DFT (PBEsol) run on tetragonal Zr2MoGe2 (zirconium molybdenum germanide) (P4/mbm), biaxially strained by +3% in the (100) plane, cell otherwise fixed finished: ΔE vs. the undeformed cell = 31.43 meV/atom, direction-averaged in-plane stress σip (positive for tension) = 9.095 GPa